the fourth transition state in the aqueous cleavage of the Si-O bond of Si(OSiH3)(OH)2-OSiH3 (a cluster model of SiO2) by HF with H3O⁺ (3 further explicit waters, etchant at 1 mol/L, its parts already together, associative path; at this point: Si-O breaks) was studied in B3LYP-D4/C-PCM, where its Si–O_LG distance (LG: leaving group) equals 2.212 Å and its magnitude of the imaginary frequency ν‡ equals 118 cm-1. Within B3LYP-D4/C-PCM, the first intermediate in the aqueous cleavage of the Si-O bond of Si(OH)2F-OSi(OH)3 (a cluster model of SiO2) by HF2⁻ with NH4⁺ (3 further explicit waters, etchant at 1 mol/L, its parts already together, associative path; at this point: adduct) is found to have a Si–O_LG distance (LG: leaving group) of 1.652 Å. the first Si-O hydrolysis transition state (SiO₂ cluster model Si(OH)₃-OSi(OH)F₂, aqueous) (3 further explicit waters, in pure water, associative path; at this point: Si-O forms and 2 H transfers) was studied in B3LYP-D4/C-PCM, where its Si–O_LG distance (LG: leaving group) equals 1.774 Å, its magnitude of the imaginary frequency ν‡ equals 604 cm-1, its length of the forming Si–O bond equals 1.802 Å and its ∠(incoming group···central atom–leaving group) equals 178 degrees. Within B3LYP-D4/C-PCM, the intermediate in the aqueous cleavage of the Si-O bond of Si(NHSiH3)2(OH)-OSiH3 (a cluster model of silicon oxynitride) by water (3 further explicit waters, in pure water, associative path; at this point: adduct) is found to have a Si–O_LG distance (LG: leaving group) of 1.774 Å. the transition state in the aqueous cleavage of the Si-O bond of Si(CH3)3-OSi(OH)3 (a cluster model of a silylated oxide or low-k film) by NH2OH (by its O) (3 further explicit waters, etchant at 1 mol/L, direct path with no adduct; at this point: Si-O forms and Si-O breaks) was studied in B3LYP-D4/C-PCM, where its Si–O_LG distance (LG: leaving group) equals 2.686 Å, its magnitude of the imaginary frequency ν‡ equals 72 cm-1, its length of the forming Si–O bond equals 1.806 Å and its ∠(incoming group···central atom–leaving group) equals 176 degrees. gaseous Si(O)HBr (name: bromohydridooxosilicon) was studied in ωB97X-D3(BJ), where its R_Si–O equals 1.509 Å, its R_Si–H equals 1.472 Å, its R_Si–Br equals 2.171 Å, its angle subtended at Si by Br and H equals 108 degrees, its angle subtended at Si by Br and O equals 126 degrees and its angle subtended at Si by H and O equals 126 degrees. Within ωB97X-D3(BJ), the gas-phase reaction SiCl(CH3)3 + Si(OH)(OSiH3)3 → Si(CH3)3(OSi(OSiH3)3) + HCl (second reactant: a molecular model of a lone silanol; surface modeled: silica) is found to have a length of the newly formed Si–O bond in the first product of 1.66 Å, a Mayer bond order (MBO) of the newly formed Si–O bond in the first product of 1.03, a net atomic charge on the first product's reaction-site Si from Hirshfeld population analysis of 0.46 e, a r_H–Cl (new bond in product 2) of 1.28 Å and a Mayer bond index for the H-Cl bond formed in the second product of 0.99. the third intermediate in the aqueous cleavage of the Si-O bond of SiF3-OSiH3 (a cluster model of SiO2) by water (helped by H3PO4) (3 further explicit waters, etchant at 1 mol/L, associative path; at this point: adduct) was studied in B3LYP-D4/C-PCM, where its Si–O_LG distance (LG: leaving group) equals 1.894 Å. gaseous Si(O)H⁺ (singlet, rearranged, cation of: hydridooxosilicon) was studied in ωB97X-D3(BJ), where its R_Si–O equals 1.540 Å, its R_Si–H equals 2.504 Å and its angle subtended at Si by H and O equals 0 degrees. Within B3LYP-D4/C-PCM, the first transition state in the aqueous cleavage of the Si-O bond of Si(OH)3-OHf(OH)3 (a cluster model of a silicate of Hf) by HF with H3O⁺ (3 further explicit waters, etchant at 1 mol/L, its parts already together, associative path; at this point: Si-F forms and H transfer) (remark: a structure keeps a stray imaginary mode) is found to have a Si–O_LG distance (LG: leaving group) of 1.628 Å, a magnitude of the imaginary frequency ν‡ of 170 cm-1, a length of the forming Si–F bond of 2.129 Å and a ∠(incoming group···central atom–leaving group) of 85 degrees. Within B3LYP-D4/C-PCM, aqueous Si(CH(CH3)2)(OH)2-OSiH3 (initial state, bond at the dash not yet attacked) is found to have a Si–O_LG distance (LG: leaving group) of 1.638 Å. the third transition state in the aqueous cleavage of the Si-O bond of Si(OH)3-OSi(OH)3 (a cluster model of SiO2) by H2O2 (keeping its O-O bond) (3 further explicit waters, etchant at 1 mol/L, associative path; at this point: Si-O breaks) was studied in B3LYP-D4/C-PCM, where its Si–O_LG distance (LG: leaving group) equals 2.263 Å and its magnitude of the imaginary frequency ν‡ equals 133 cm-1. the second transition state in the aqueous cleavage of the Si-O bond of SiF3-OSO2OH (a cluster model of SiO2 in sulfuric acid) by HF2⁻ (3 further explicit waters, etchant at 1 mol/L, associative path; at this point: Si-O forms) was studied in B3LYP-D4/C-PCM, where its Si–O_LG distance (LG: leaving group) equals 1.724 Å, its magnitude of the imaginary frequency ν‡ equals 54 cm-1, its length of the forming Si–O bond equals 2.791 Å and its ∠(incoming group···central atom–leaving group) equals 74 degrees. Within B3LYP-D4/C-PCM, the second transition state in the aqueous cleavage of the Si-O bond of Si(OH)3-OH by HF with H3PO4 (3 further explicit waters, etchant at 1 mol/L, its parts already together, associative path; at this point: H transfer) is found to have a Si–O_LG distance (LG: leaving group) of 1.806 Å and a magnitude of the imaginary frequency ν‡ of 652 cm-1. Within B3LYP-D4/C-PCM, the second TS in the aqueous Si-O bond-breaking reaction between H₃PO₄ and the Si(OH)₂F-OSiH₃ cluster model of SiO₂ (3 further explicit waters, etchant at 1 mol/L, associative path; at this point: Si-O breaks and H transfer) is found to have a Si–O_LG distance (LG: leaving group) of 2.297 Å and a magnitude of the imaginary frequency ν‡ of 158 cm-1. Within B3LYP-D4/C-PCM, the second transition state in the aqueous cleavage of the Si-O bond of Si(CH2Cl)(OH)2-OSiH3 (a cluster model of a low-k film or a silane's monolayer) by acid hydrolysis with H3O⁺ (3 further explicit waters, etchant at 1 mol/L, associative path; at this point: Si-O breaks and H transfer) is found to have a Si–O_LG distance (LG: leaving group) of 2.003 Å and a magnitude of the imaginary frequency ν‡ of 509 cm-1. the first transition state in the aqueous cleavage of the Si-O bond of Si(OH)3-OSiH3 (a cluster model of SiO2) by OH⁻ with N(CH3)4⁺ (3 further explicit waters, etchant at 1 mol/L, its parts already together, associative path; at this point: Si-O forms) was studied in B3LYP-D4/C-PCM, where its Si–O_LG distance (LG: leaving group) equals 1.668 Å, its magnitude of the imaginary frequency ν‡ equals 175 cm-1, its length of the forming Si–O bond equals 2.402 Å and its ∠(incoming group···central atom–leaving group) equals 177 degrees. Within B3LYP-D4/C-PCM, the second intermediate in the aqueous cleavage of the Si-O bond of Si(OSiH3)2(OH)-OSiH3 (a cluster model of SiO2) by HF with HCl (3 further explicit waters, etchant at 1 mol/L, its parts already together, associative path; at this point: adduct) is found to have a Si–O_LG distance (LG: leaving group) of 1.851 Å, a length of the new Si-F bond of 1.689 Å and an entering group–reaction centre–leaving group bond angle of 176 degrees. Within B3LYP-D4/C-PCM, the second transition state of H₂SO₄-aided water attack on the SiO₂ model cluster Si(OSiH₃)F₂-OSiH₃ in aqueous solution (Si–O cleavage pathway) (3 further explicit waters, etchant at 1 mol/L, its parts already together, associative path; at this point: 2 H transfers) is found to have a Si–O_LG distance (LG: leaving group) of 1.780 Å and a magnitude of the imaginary frequency ν‡ of 493 cm-1. the second transition state in the aqueous cleavage of the Si-O bond of Si(OH)3-OHf(OH)3 (a cluster model of a silicate of Hf) by HF (3 further explicit waters, etchant at 1 mol/L, associative path; at this point: 2 H transfers) was studied in B3LYP-D4/C-PCM, where its Si–O_LG distance (LG: leaving group) equals 1.718 Å and its magnitude of the imaginary frequency ν‡ equals 522 cm-1. the second intermediate in the aqueous cleavage of the Si-O bond of Si(OH)F2-OSi(OH)3 (a cluster model of SiO2) by HF with H3O⁺ (3 further explicit waters, etchant at 1 mol/L, its parts already together, associative path; at this point: adduct) was studied in B3LYP-D4/C-PCM, where its Si–O_LG distance (LG: leaving group) equals 1.873 Å. the second intermediate in the aqueous cleavage of the Si-O bond of Si(OH)3-OSi(OH)3 (a cluster model of SiO2) by HF with acetic acid (3 further explicit waters, etchant at 1 mol/L, its parts already together, associative path; at this point: adduct) was studied in B3LYP-D4/C-PCM, where its Si–O_LG distance (LG: leaving group) equals 1.889 Å, its length of the new Si-F bond equals 1.688 Å and its entering group–reaction centre–leaving group bond angle equals 178 degrees. Within ωB97X-D3(BJ), the transition state of the gas-phase reaction CH3C(O)OH + Si(NH2)(OSiH3)3 → NH3 + Si(OSiH3)3(OC(O)(CH3)) (singlet path; second reactant: a molecular model of an amino group on oxide; surface modeled: silicon oxynitride) is found to have a length of the forming Si–O bond of 2.39 Å and a MBO of the forming Si–O bond of 0.21. the second intermediate in the aqueous cleavage of the Si-O bond of Si(OH)2F-OSi(OH)3 (a cluster model of SiO2) by water (helped by H2SO4) (3 further explicit waters, etchant at 1 mol/L, its parts already together, associative path; at this point: adduct) was studied in B3LYP-D4/C-PCM, where its Si–O_LG distance (LG: leaving group) equals 1.764 Å.